| Compound | Space group | System | Method | Remark | Ionization potential (IP) [eV] |
|---|---|---|---|---|---|
| monoclinic Sn2SSe3 | Pc | two-dimensional (2D) nanosheet, 2L | HSE06@PBE | doubtful | 6.47 |